Simulation summary

Crystal  Space group  Theory  Result
cubic spinel Ga2ZnO4  -  r2SCAN, quasi-harmonic to first order  mean linear thermal expansion coefficient at room temperature from r2SCAN 6.7 ppm/°C; mean linear CTE (300–1000 K, r2SCAN) 8.3 ppm/°C; thermodynamic Gruneisen parameter γth at room temperature from the r2SCAN meta-GGA 1.28; r2SCAN thermal pressure coefficient at room temperature 3.86 MPa/K
Bi2Au2Ca3  Cmmm, #65  DFT-PBEsol  bulk elastic modulus 50 GPa
(130)-oriented SnTiO4 surface  Cmmm, #65  r2SCAN+rVV10  γ_surf 1.54 J m-2
Sn2HgMgAs4  I-4, #82  hybrid DFT (HSE06)  calculated min. direct gap 0.46 eV
Mn2Fe7  P-3m1  DFT (r2SCAN)  volume per atom 12.5 Å3/atom
GaLa3O6  Cmc2_1, #36  DFT (r2SCAN)  mass density 6.12 g/cc; ΔE vs. competing phases -6 meV/atom; crystal binding energy relative to isolated atoms 6.51 eV/atom
TlZn4P3  R-3m, #166  r2SCAN+rVV10  bulk elastic modulus 59 GPa
(2-1-12)-oriented GaSiO3 surface  P-31m, #162  DFT (r2SCAN)  γ_surf 1.30 J m-2
half-Heusler SnPtZr  -  r2SCAN+rVV10  mass density 10.47 g/cc; ΔE vs. competing phases -252 meV/atom; crystal binding energy relative to isolated atoms 6.34 eV/atom
(321)-oriented CaAs2 surface  I4_122, #98  DFT (r2SCAN)  γ_surf 0.39 J m-2
Cu2Ag2O3  I4_1/amd, #141  DFT (r2SCAN)  ΔEf -0.51 eV/atom
Al2MgCa2Si3O12  P-1, #2  hybrid DFT (HSE06)  calculated min. direct gap 6.92 eV